DFT results

diplatinum silicide (Pt2Si) in #139, under uniaxial tension along [001], all other stress components relaxed by DFT (r2SCAN) → true axial stress σ_t under 1% tensile strain 1.70 GPa, true axial stress σ_t under 2.5% tensile strain 4.33 GPa, true axial stress σ_t under 5% tensile strain 8.45 GPa, true axial stress σ_t under 7.5% tensile strain 12.0 GPa, true axial stress σ_t under 10% tensile strain 15.4 GPa, true axial stress σ_t under 12.5% tensile strain 18.7 GPa